| formula | system | theory | remark | 0/-1 trap level above the GaN valence band edge [eV] |
|---|---|---|---|---|
| an N vacancy near the interface of SiO2 on the polar faces of GaN | 0.7 Å into the GaN from interface 2, the N face, (000-1), of GaN against SiO2, at a site bonded to 3 Ga + 1 Si | DFT-r2SCAN | one site in one model; a metastable level in HSE06; the same calculation in HSE06 missed its lab check | 2.32 |